Simulation summary

* Hf₂N₂Se (P6₃/mmc), N_Se defect, in the growth that favours it most: r2SCAN with HSE06 band edges ΔHf (EF = E_VBM + Eg/2) 2.29 eV
* aluminum titanium oxide Al₂Ti₇O₁₅ (C2/m), (001) facet, top layer a half layer of O, then 2 O: r2SCAN meta-GGA site-projected magnetic moment of the outermost Ti atoms 0.35 μB
* ordered Cd₀.₇₅Zn₀.₂₅O (Pmn2₁), Zn_Cd defect, site 4b at 0.25 0.33 0.5, in the growth that favours it most: r2SCAN with HSE06 band edges (remark: Its formation energy is below zero at every Fermi level, so either the crystal takes up this defect in bulk, or a competing phase that would limit it isn't listed) ΔHf (EF = E_VBM + Eg/2) -0.13 eV
* monoclinic AlNbO4 (C2/m), (100) surface, ending in O over Nb: r2SCAN meta-GGA energy of occupied surface states above the valence band maximum 0.78 eV, direction-averaged surface stress (tensile positive) -0.1 N/m
* Ba3As14 (P21/c), (010) surface, ending in half a plane of BaAs2 over As, As, As, Ba, As, 2 As, 2 As, As, Ba, As, As, As and BaAs2: r2SCAN+rVV10 calculated band gap at the surface 1.39 eV
* beta-SnSe, (010) facet, top layer Sn, then Se: r2SCAN+rVV10 cleavage energy Ecl 33.0 meV/Å^2, direction-averaged surface stress (tensile positive) -0.2 N/m
* CeMg2Si2-type Pd₂BaAs₂, (100) facet, top layer a half layer of PdAs₂, then BaPd: r2SCAN meta-GGA γ_surf 0.9 J m-2
* AgAsSeO₆ (P312), (0001) facet, top layer a half layer of Ag, then 3 O, from the bulk band edges: r2SCAN meta-GGA CBM depth below vacuum 4.3 eV
* Ag2HgSiS4 (I-42m), (001) surface, ending in half a plane of Ag over 2 S, from the bulk band edges: r2SCAN meta-GGA ionisation energy 5.2 eV
* Mg2Zn3SeS4 (I-4m2), Zn vacancy, site 2a at 0 0 0: HSE06 hybrid DFT (remark: further charges may be stable) (4+/2+) defect level above the top of the valence band 0.05 eV, (4+/2+) defect level below the bottom of the conduction band 3.48 eV, (2+/0) defect level above the top of the valence band 0.84 eV, (2+/0) defect level below the bottom of the conduction band 2.69 eV, (0/2−) defect level above the top of the valence band 1.29 eV, (0/2−) defect level below the bottom of the conduction band 2.24 eV
* zincblende InP (F4̄3m), C_P–Sn_In: HSE06 hybrid DFT complex binding energy (Fermi level at the valence band maximum, > 0 is attractive) 0.47 eV, complex binding energy (Fermi level in the middle of the gap, > 0 is attractive) 0.47 eV, complex binding energy (Fermi level at the conduction band minimum, > 0 is attractive) 0.47 eV, complex binding energy (neutral pair from neutral constituents, > 0 is attractive) 1.83 eV
* Al₃CuAs₂Se₂ (P4̄m2), Al_Cu defect: r2SCAN with HSE06 band edges (remark: further charges may be stable) full width at half maximum of the emission band at 300 K for hole capture at charge 0 0.39 eV